| compound | symmetry | system | theory | share of the lattice thermal conductivity that is tunnelling between modes at 300 K by the Boltzmann equation in r2SCAN, with one element's mass changed [%] | share of the heat-carrying phonons' scattering that is by four-phonon collisions at 300 K by the Boltzmann equation in r2SCAN, with one element's mass changed [%] | free path beyond which half of the heat is carried at 300 K by the Boltzmann equation in r2SCAN, with one element's mass changed [nm] | lattice thermal conductivity along a at 300 K by the Boltzmann equation in r2SCAN, with one element's mass changed [W/(m K)] | lattice thermal conductivity along b at 300 K by the Boltzmann equation in r2SCAN, with one element's mass changed [W/(m K)] | lattice thermal conductivity along c at 300 K by the Boltzmann equation in r2SCAN, with one element's mass changed [W/(m K)] |
|---|---|---|---|---|---|---|---|---|---|
| Al1 Cd1 Sb1 Te1 | R3m | temperature: 300, mass of: Al, mass: 118.2 | Boltzmann equation in r2SCAN+rVV10, with Al's mass set to 118.2 | 0.77 | 19.2 | 75.8 | 7.32 | 7.32 | 6.43 |
| Mg2TeSe | R3m | temperature: 300, mass of: Mg, mass: 72.0 | Boltzmann equation in r2SCAN+rVV10, with Mg's mass set to 72 | 0.69 | 15.3 | 68.6 | 9.13 | 9.13 | 7.53 |